Calculated properties

With r²SCAN, we obtain for BiCm3Ru4O14 (space group C2) a Cm 5f orbital occupancy per atom of 7.1, an ε_5f − E_VBM (Cm, occupied states) of -1.99 eV, a 4d-projected electron count per Ru site in the occupied bands of 5.9, a ruthenium 4d band centre (filled states only, valence band top at zero) of -3.53 eV, a 2p-projected electron count per O site in the occupied bands of 4.8 and an oxygen 2p band centre (filled states only, valence band top at zero) of -4.40 eV.